DFT results

Task: estimate the r2SCAN result for GaSb (F-43m) with P on 3.12% of the Sb sites (5.5×10²⁰ cm⁻³) (periodic array of neutral dopants, at the undoped r2SCAN+rVV10 lattice, no spin-orbit coupling) (remark: not checked against measurements).
Answer: band velocity relative to the undoped band's (corrected for the array's band folding, conduction band, at the level that one electron per dopant would reach) 0.97, spectral weight kept by the unfolded band (conduction band, at the level that one electron per dopant would reach) 89 %, share of the band on P (conduction band, at the level that one electron per dopant would reach) 3.2 % and share of the band on the replaced atom before doping (conduction band, at the level that one electron per dopant would reach) 1.6 %

Q: What does TASK on r²SCAN geometries give for In2O3 (Ia-3) with Sc on 1.56% of the In sites (4.8×10²⁰ cm⁻³) (periodic array of neutral dopants, site beside 6 O, at the undoped r2SCAN lattice, site symmetry 2, no spin-orbit coupling) (remark: not checked against measurements; another form is close in energy, and other methods may prefer it)?
A: The band velocity relative to the undoped band's (corrected for the array's band folding, conduction band, at the level that one electron per dopant would reach) is 0.99, the spectral weight kept by the unfolded band (conduction band, at the level that one electron per dopant would reach) is 99 %, the share of the band on Sc (conduction band, at the level that one electron per dopant would reach) is 0.2 % and the share of the band on the replaced atom before doping (conduction band, at the level that one electron per dopant would reach) is 0.9 %.

Q: What does TASK on r²SCAN geometries give for heavily doped ZnSe (F-43m) with 3.12% substitution of Zn by Ga ([Ga] = 6.9×10²⁰ cm⁻³) (periodic array of neutral dopants, at the undoped r2SCAN lattice, no spin-orbit coupling) (remark: not checked against measurements; its carriers are neither clearly free nor bound)?
A: The band velocity relative to the undoped band's (corrected for the array's band folding, conduction band, at the level that one electron per dopant would reach) is 0.96, the spectral weight kept by the unfolded band (conduction band, at the level that one electron per dopant would reach) is 82 %, the share of the band on Ga (conduction band, at the level that one electron per dopant would reach) is 2.0 % and the share of the band on the replaced atom before doping (conduction band, at the level that one electron per dopant would reach) is 1.5 %.

Task: estimate the TASK on r²SCAN+rVV10 geometries result for 2H-MoS<sub>2</sub> (P63/mmc) substitutionally doped with vanadium to 5.8×10²⁰ cm⁻³ (3.12% of the molybdenum sites) (bulk layered crystal, periodic array of neutral dopants, at the undoped r2SCAN+rVV10 lattice, no spin-orbit coupling) (remark: not checked against measurements).
Answer: band velocity relative to the undoped band's (corrected for the array's band folding, at the Fermi surface) 0.98, spectral weight kept by the unfolded band (at the Fermi surface) 83 %, share of the band on V (at the Fermi surface) 8.8 % and share of the band on the replaced atom before doping (at the Fermi surface) 2.1 %